Calculated properties

At the r2SCAN molecular dynamics level, one impact of a neutral 5 eV Ar atom on (0001)-oriented graphite (polar angle of incidence 45°, impact parameters of 1.42 Å and 0.43 Å with respect to two first-layer C atoms, surface temperature 0 K, evaluated when the force on the projectile peaks) (remark: the total energy wasn't well conserved; one trajectory, not a mean) shows a kinetic energy (KE) of the impinging particle of 2.69 eV.
According to r2SCAN+rVV10, Te(SiMe3)2 adsorbed on α-cristobalite SiO2(101) with 4.9 single silanols per nm² (molecular adsorption, coverage 0.61 nm⁻²) has a total Bader charge summed over the adsorbate atoms, net of nuclear charge of 0.10 e and a change in vacuum level on adsorption of -0.56 eV.
According to a collision-limit estimate on r2SCAN-D4//PBE0-D3(BJ) with Lindemann falloff, the gas-phase reaction RhF4 → RhF3 + F (remark: not checked against measurements) has a log10 of the upper-bound rate coefficient in s⁻¹ (300 °C, 100 Pa N2 buffer gas) of -14.2.
According to B2GP-PLYP-D3(BJ)//ωB97X-D3(BJ), the gas-phase dissociative ionization e⁻ + ReO2(NMe2) → ReO2⁺ + NMe2 + 2 e⁻ (remark: not checked against measurements; a ground state's spin is unsure) has a thermodynamic threshold energy at 0 K of 13.69 eV.
At the HSE06 on r2SCAN geometries level, an In atom (bonded to 5 O at 2.03 to 2.50 Å) in amorphous phase of In-Ga-Zn-O with 1:1:2 cation stoichiometry (defect-free, melt-quenched sample 1) (remark: such values missed their lab check, which had only other elements; a learned potential made the glass) shows a ¹¹⁵In quadrupolar coupling constant C_Q of -220 MHz.
At the HSE06 level, a Ta atom occupying a Hf lattice site in monoclinic HfO2 in P2_1/c, No. 14 (lowest formation energy configuration for each q) (remark: not checked against measurements) shows a min eig(Pij), elastic dipole tensor, q = +1, EF − E_VBM = 0 (positive for expansion) of -8.1 eV, an elastic dipole P_mid (intermediate eigenvalue, positive for outward expansion of the crystal), charge +1, EF = VBM of -4.2 eV and a P_max(q = +1, EF = E_VBM), largest eigenvalue of the elastic dipole tensor (positive = expansion) of -2.3 eV.
At the rev-vdW-DF2 level, the band of the antisymmetric N-C stretch of CH3 bonded to N (mixed with the skeletal bend at Hf bonded to three N and O; 3 modes per cell) at the reacting site after the step O-H* + Hf(NMe2)4 → O-Hf(NMe2)3* + HNMe2 on OH/H-terminated Ge(100)-(2×1) (one of each per dimer, all OH on the same side of the dimer row) (A_cell = 1.3 nm²) (remark: the product may have lower forms) shows an intensity-weighted ⟨ν̃_harm⟩ of 1146 cm⁻¹.
According to r2SCAN, a single O atom inserted into amorphous Ir45Ta55 (no ZPVE, mean of per-cell values) (remark: not checked against measurements; a site's energy may be too low, if the glass itself settled; a learned potential made the glass) has an incorporation energy per atom at the most stable site (triplet O2 gas reference) of -3.72 eV.
According to PW6B95-D3(BJ)//ωB97X-D3(BJ), the vapor-phase oxidative addition (OA) step Ru(CO)4 + HI → RuHI(CO)4 (remark: the same calculation in ωB97M-V missed its lab check on transition metals' reaction enthalpies) has an enthalpy of reaction at 298 K of -165.8 kJ/mol.
According to PBEsol, interstitial B at the Si-terminated CoSi2(111)/Si-terminated 3C-SiC(111) coincidence interface (1.10 nm² of interface per solute atom, surface cell ratio 9:13, relative rotation 13.9°, residual SiC strain 1.5% / 1.5%) (remark: not checked against measurements; an idealized interface, with no sites tried inside the SiC) has an interstitial segregation energy from bulk CoSi2 at the lowest-energy segregation site (negative if exothermic) of -2.69 eV.
According to HSE06, orthorhombic PdZrSi in Pnma, No. 62 (after r2SCAN structural relaxation, unit cell with b < a < c) (remark: its Fermi surface is small, so slight doping could change this greatly) has a G/A (ballistic) across (001) of 0.0376 ×10¹⁵ S/m², a G/A (ballistic) across (100) of 0.0405 ×10¹⁵ S/m², a G/A (ballistic) across (010) of 0.0542 ×10¹⁵ S/m², a G/A (ballistic) across (110) of 0.0524 ×10¹⁵ S/m², a G/A (ballistic) across (101) of 0.0385 ×10¹⁵ S/m² and a G/A (ballistic) across (011) of 0.0511 ×10¹⁵ S/m².
At the LDA level, Hf0.5Zr0.5O2 in the monoclinic P21/c phase with cation-site fractions of 12.5% Gd and 6.25% Ge and a compensating O-site vacancy fraction of 3.12% (fully relaxed Hf13Zr13Gd4Ge2O62 supercell, one special quasi-random structure) (remark: the cell is held, and may deform if free) shows a mean static relative permittivity at constant strain of 18.0, a lowest principal low-frequency permittivity at constant strain, electronic plus ionic of 15.3, an intermediate principal value of the clamped static dielectric tensor of 18.7 and an ε_max^S (static, largest principal value) of 19.9.